Calculated properties

According to LDA, titanium vanadium oxide (TiVO₄) (Cmmm) ((001) biaxial strain, ε = +3%) (remark: doubtful: the average over energy may be far from the value at the Fermi level itself, and can even change the other way) has a D(E) averaged from about 0.2 eV below to about 0.2 eV above E_F of 0.461 states/eV per atom.
At the MACE-MPA-0 (machine-learned potential) level, calcium hafnium ruthenium germanide (CaHfRu₄Ge₄) (C2/m) shows a V/N of 17.6 A^3/atom.
According to PET-OMat-S (machine-learned potential), B20 MnSi (P213) (-0.8% uniaxial strain along [111]) has a strain-induced change in total energy of 0.721 meV per atom and a uniaxial stress σ (positive in tension) of -2.495 GPa.
According to PET-MAD-S 1.6 (machine-learned potential), Na₆ZnCd₂ intermetallic (C2/m) has a Voigt–Reuss–Hill shear modulus of 6.78 GPa, an E_Hill of 17.76 GPa, a Poisson's ratio (Voigt–Reuss–Hill average) of 0.309, a polycrystalline longitudinal sound velocity of 2.974 km s⁻¹, a transverse acoustic velocity v_T in polycrystalline form of 1.565 km s⁻¹ and a θ_D from the mean sound velocity of 170.5 K.
At the AM05 level, YAl4N5 (Immm) shows a calculated smallest valence-to-conduction band gap at the same k-point of 1.770 eV.
According to r2SCAN, a sheet of LuTe3 (remark: without LO-TO splitting) has an ω_max(Γ) of 201 cm⁻¹.
At the PBE level, MnCs₄As₂Cl₁₂ (R3̄m) (uniaxial strain ∥ [11̄00]: +0.75%) shows a calculated E_gap of 1.81 eV.
According to rev-vdW-DF2, Zn4SeTe3 (P4mm) has an electron effective mass of 0.26 m₀.